First-principles data

At the r2SCAN level, zinc blende Al0.75Sc0.25N with Be on 18.8% of the cation sites and compensating vacancies on 6.25% of the N sites (stress-free, one quasi-random Al27Sc12Be9N45 cell) (remark: not checked against measurements) shows a cell length a of 4.413 Å. At the LDA level, layered hexagonal (held flat) AlN with Gd on 16.7% of the cation sites (stress-free, one quasi-random Al40Gd8N48 cell) (remark: not checked against measurements) shows a cell length a of 3.403 Å and a c of 4.319 Å. According to r2SCAN, wurtzite Al0.67Sc0.33N with 4.17% Ti on the cation sublattice and 4.17% C on the anion sublattice (σ = 0, single SQS configuration, Al30Sc16Ti2C2N46) (remark: not checked against measurements) has a cell length a of 3.286 Å and a c of 4.986 Å. At the LDA level, the 8-formula-unit SrTiO3 perovskite supercell with 4 Ca substituted for Sr (single SQS, (110) film under 0% biaxial strain, space group Pm, pseudocubic axes a ≤ b) (remark: not checked against measurements; for one orientation of the dopants) shows an a-axis length of 3.800 Å, a unit cell parameter b of 3.849 Å, a lattice constant c of 3.823 Å and a Vf.u. of 55.91 Å3. According to r2SCAN+rVV10, w-BeO:Zn with Zn at 41.7% of cation sites (σ = 0, single SQS configuration, Be28Zn20O48) (remark: not checked against measurements) has a cell length a of 2.912 Å and a c of 4.719 Å. At the LDA level, In- and Ta-codoped o-HfO2 (Pca2₁), In at 3.12% and Ta at 3.12% of the cation sublattice (σ = 0, single SQS configuration, Hf30InTaO64) (remark: not checked against measurements) shows a cell length a of 5.183 Å, a b-axis lattice parameter of 4.976 Å and a c of 4.999 Å. At the r2SCAN+rVV10 level, layered hexagonal AlN doped with 16.7 cat% Sc, held flat (Al40Sc8N48 SQS supercell, one configuration, coherent with wurtzite (0001) at +1% biaxial strain) (remark: not checked against measurements) shows a cell length a of 3.212 Å and a c of 4.396 Å. At the LDA level, polar orthorhombic (Pca21) Hf0.5Zr0.5O2 with Ti on 6.25% of the cation sites ((001) film at -3% biaxial strain, one quasi-random Hf15Zr15Ti2O64 cell) (remark: not checked against measurements) shows a cell length a of 5.030 Å, a b-axis lattice parameter of 4.827 Å and a c of 5.109 Å.